DFT results

[r²SCAN+U] C2CaCoO6 (space group R-3, rhombohedral): √⟨u_c²⟩ of O at 298 K = 0.116 Å, rms vibrational amplitude of oxygen in a direction perpendicular to c at 298 K = 0.092 Å
[r²SCAN] CsP3Zn4 (space group P4/mmm, tetragonal): √⟨u_c²⟩ of Cs at 298 K = 0.143 Å, rms vibrational amplitude of cesium in a direction perpendicular to c at 298 K = 0.138 Å, √⟨u_c²⟩ of Zn at 298 K = 0.132 Å, rms vibrational amplitude of zinc in a direction perpendicular to c at 298 K = 0.112 Å, √⟨u_c²⟩ of P at 298 K = 0.099 Å, rms vibrational amplitude of phosphorus in a direction perpendicular to c at 298 K = 0.099 Å